Within DFT-r2SCAN, Al2AgNa3B2S8 (C2) is found to have an electron effective mass m* of 0.33 m₀.

The (100) face of Ni2PdCo (I-4m2) (5.4 Å film) was studied in HISS (remark: doubtful: the cells may be in different spin or electronic states, so their differences needn't come from the stated change), where its mean density of states in a window of roughly ±0.2 eV centred on E_F equals 0.217 states/eV per atom, its electron spin polarization in an energy window around E_F equals -2.49 % and its maximum atom-resolved spin moment equals 2.033 μ_B.

Within DFT-PBEsol, a neutral Ga vacancy (site 1 of 3) in Al4Ga3P6As (Cm) (28-atom cell) (remark: doubtful: the moment doesn't fit the electron count, so bands are partly filled on this k-mesh) is found to have a net spin magnetization integrated over the cell of 0.723 μ_B and a maximum atom-resolved spin moment of 0.150 μ_B.

Within DFT-r2SCAN, ordered Mg0.5Hg0.5PbSe2 (I-42m) is found to have a highest zone-center phonon frequency of the computed cell of 253.2 cm^-1.

The (010) face of Al3Ga2Ag (C2/m) (13.0 Å film) was studied in DFT-HSE06, where its vacuum work function equals 4.10 eV.

Within DFT-PBEsol, a neutral Mg vacancy in BaMgAg (P4/nmm) (24-atom cell) is found to have a mean density of states in a window of roughly ±0.4 eV centred on E_F of 0.756 states/eV per atom.

Sn6Au2Mn (Immm) was studied in DFT-PBEsol, where its volume equals 23.5 A^3/atom.

Within TM, the (11-20) face of ordered Mg0.4Cd0.6Se0.6Te0.4 (R3m) (8.8 Å film) is found to have a VBM depth below vacuum of 5.66 eV.

Within DFT-r2SCAN, CaRa2SeO6 (Fm-3m) (remark: doubtful) is found to have a harmonic mean of the directional hole effective masses of 2.278 m₀.

Within HSEsol, a Mn atom occupying a Ru lattice site in FeRu2Ti3 (P4/mmm) (25% Mn) (remark: doubtful: the average over energy may be far from the value at the Fermi level itself, and can even change the other way) is found to have a mean density of states in a window of roughly ±0.4 eV centred on E_F of 0.181 states/eV per atom.

Within DFT-HSE06, GaCu2Ti (Fm-3m) is found to have a calculated energy gap of 0.00 eV.

Within DFT-r2SCAN, La substituting for Ba in Ba2SrHf2O7 (I4/mmm) (1 in 4) is found to have a substitutional energy of 0.95 eV.

The (010) face of GaCo5Mn6 (Cmmm) (6.0 Å film) was studied in DFT-r2SCAN, where its surface energy equals 2.45 J/m2.

A W atom occupying a Ti lattice site in Ta5Ti (P21/m) (1 in 4) was studied in DFT-HSE06, where its substitutional energy equals -0.41 eV.

A neutral O vacancy (next to 1 Te) in Ba2La2NiTe2O12 (R-3) (38-atom cell, from the pure elements) was studied in DFT-HSE06 (remark: doubtful: it includes the strain energy of another functional's geometry), where its defect formation enthalpy ΔH_f equals 2.52 eV.

Within DFT-HSE06, a Sb atom occupying a Sn lattice site (site 3 of 6) in Sn6GeSi5 (Pm) (1 in 12) (remark: doubtful: it includes the strain energy of another functional's geometry) is found to have a substitutional energy of 0.44 eV.

Within DFT-PBEsol, Sn3Sr2O8 (C2/m) is found to have a volume of 14.9 A^3/atom.

A neutral Y vacancy (14-fold site) in Y4O (Pm-3m) (35-atom cell, Y-rich) was studied in DFT-PBEsol, where its defect formation enthalpy ΔH_f equals 2.13 eV.

Within DFT-HSE06, the (11-20) face of delafossite AgScO2 (R-3m) (4.8 Å film) is found to have a VBM depth below vacuum of 5.44 eV.

In3Y3Se5S (Cm) was studied in DFT-r2SCAN, where its mean electronic dielectric constant ε_∞ equals 8.335 and its long-wavelength index of refraction (isotropic average) equals 2.887.

Within MACE-MPA-0 (machine-learned potential), the (11-20) face of AlZnAsSe (R3m) (6.0 Å film) is found to have a surface energy of 0.51 J/m2.

Within AM05, GaCu3Zr2 (Fmmm) (remark: doubtful: it includes the strain energy of another functional's geometry) is found to have an E_form of -0.29 eV atom⁻¹.

The (001) face of WV2Si6 (C222) (6.4 Å film) was studied in DFT-PBEsol, where its vacuum work function equals 4.22 eV.

Mn2Ni4Au2N (I4/mmm) was studied in DFT (LDA) (remark: not the ground state), where its net magnetic moment μ equals 0.86 μB/atom.